Simulation summary

Q: What does TASK give for sulfur on the oxygen site near the a-HfO2/1L-MoS2 interface (6.0 Å from interface 1 in a-HfO2, coordinated by 3 Hf) (remark: one site in one model; a metastable level in HSE06; the same calculation in HSE06 missed its lab check)?
A: The E(+2/+1) − Ev, 1L-MoS2 is 1.37 eV and the E(+1/0) − Ev, 1L-MoS2 is 0.07 eV.

Q: What does ωB97M-V with measured sublimation enthalpies give for the reaction W((CH3)3CN)2(N(CH3)2)2(g) + CH3CH(CH3)OH(g) → W(s) + 2 CH3C(CH3)NH(g) + CH3C(CH3)O(g) + 2 CH3NCH2(g) + 2 CH4(g) (remark: this method missed its lab check)?
A: The enthalpy change of the reaction at 298 K is 1.96 eV.